Simulation summary

[PBEsol] Mo2MnAlGe5 in C2: net magnetic moment μ = 0.00 μB/atom